[r²SCAN+U] NiGeO2 (No. 12): volume = 11.4 Å³ per atom